Simulation summary

Sr₃Pt intermetallic in P6₃22, No. 182 / DFT (PBEsol) / modulus of rigidity (Hill average) 12.39 GPa / VRH-averaged elastic modulus E 31.29 GPa / second-order elastic constant C11 36.11 GPa / second-order elastic constant C12 13.63 GPa / second-order elastic constant C13 14.31 GPa / second-order elastic constant C33 41.42 GPa
Ag₂In₄BiSbTe₄ in C222, No. 21 / r2SCAN meta-GGA / V/N 35 Å3/atom
cesium rubidium silver phosphide CsRb₂Ag₃P₂ in R-3m, No. 166 / HSE06 hybrid DFT / V/N 30 Å3/atom
Ba₇PbSi₄O₁₆ in Pm, No. 6 / DFT (PBEsol) / formation energy -2.9 eV atom⁻¹
alpha-Cu₃V₂O₈, Ag dopant on a Cu site (Ag_{Cu}) (5-fold site), 1 out of 6 / r2SCAN meta-GGA / lattice parameter a 5.082 Å / b lattice parameter 5.542 Å / unit-cell parameter c 6.561 Å / average distance from the dopant site to its 5 nearest neighbors 2.197 Å / per-atom volume change ΔV/V0 3.993 %
Zr6NbMoC8 in C2/m, neutral Zr vacancy (site 2 of 3), 48-atom cell / r2SCAN+SOC / electronic DOS in a window of about ±0.4 eV centered on the Fermi energy 0.289 states/eV per atom
Mg₄HgPbSe₄Te₂ in Cm, No. 8 / EV93 / mean clamped-ion dielectric constant 6.043 / static refractive index n(0) averaged over directions 2.458
Zr₈NO₂ in P-3m1, No. 164 / DFT-LDA (remark: doubtful: it includes the strain energy of another functional's geometry) / formation energy -1.5 eV atom⁻¹
MnFePt₂Ni₈ intermetallic in C2/m, No. 12 / rev-vdW-DF2 / electronic DOS in a window of about ±0.4 eV centered on the Fermi energy 1.179 states/eV per atom / electron spin polarization in an energy window around EF -39.70 % / maximum site-projected spin moment 3.323 μ_B
ZrTi2TaN4 in P2/m, O substituting for N (next to 2 Ta, 3 Ti and 1 Zr), 1 in 16 / BEEF-vdW / electronic DOS in a window of about ±0.4 eV centered on the Fermi energy 0.406 states/eV per atom
RhIrPt2 in F222 / MACE-MPA-0 (machine-learned potential) / θD from the mean sound velocity 337.4 K
hafnium palladium nickel silicide Hf₃PdNiSi₃ in Amm2, No. 38, neutral Pd-on-Hf antisite defect (Pd_{Hf}) (next to 6 Hf, 4 Pd and 5 Si), 48 atoms per supercell / r2SCAN meta-GGA / electronic DOS in a window of about ±0.4 eV centered on the Fermi energy 0.409 states/eV per atom
LuGaB₂O₆ in R-3, No. 148, N dopant on an O site (N_{O}), x_N = 16.7% / MVS (remark: doubtful) / calculated maximum gap around the Fermi energy 3.300 eV
WMoSTe₃ in P3m1, No. 156, P dopant on a S site (P_{S}) (next to 3 Mo), 1 out of 6 / HSE06 hybrid DFT (remark: doubtful: it includes the strain energy of another functional's geometry) / substitutional energy 1.3 eV
BaSr₃Zn₂ intermetallic in C2/m, No. 12 / DFT (PBEsol) / V/N 40 Å3/atom
strontium lead telluride SrPb₅Te₆ in P-31m, No. 162 / SevenNet-l3i5 (machine-learned potential) / V/N 36 Å3/atom